DFT results

When monoclinic Cd₂Ge₂AsP₃ (space group C2) is calculated with strained cells' stresses (r2SCAN), the longitudinal modulus used as AMSET input is 120 GPa.
We ran strained cells' stresses (r2SCAN) on orthorhombic AlSiCN (space group Pmn2₁) (temperature: 600, bands: hse06, carriers: holes, doping: 19) and found that its longitudinal modulus used as AMSET input is 432 GPa.
We ran strained cells' stresses (r2SCAN) on Ba2In2O5 (space group Ima2) and found that its longitudinal modulus used as AMSET input is 159 GPa.
We ran strained cells' stresses (r2SCAN) on monoclinic CsBiMo₂O₈ (space group P2/c) (temperature: 600, bands: hse06, carriers: electrons, doping: 19) and found that its longitudinal modulus used as AMSET input is 50 GPa.